Calculations on Sr2Fe3O3S2 (space group Pbam) with DFT-r2SCAN yield a ΔE_f of -1.77 eV atom⁻¹. Calculations on B1 scandium(III) nitride with DFT-HSE06 yield a ΔE_f of -2.07 eV atom⁻¹. Measurements on it find a formation enthalpy of -75 kcal/mol (298 K). Calculations on Ti2PTe2 (space group R-3m) with r2SCAN+D3 yield a ΔE_f of -1.04 eV atom⁻¹. Calculations on MnSe2O5 (space group C2/c) with r2SCAN+U yield a ΔE_f of -1.23 eV atom⁻¹.